DFT results

* Pd$_{3}$InAs in P1, no. 1: PBEsol near-Fermi-level density of states (DOS, window half-width ≈ 0.4 eV) 0.392 states/eV per atom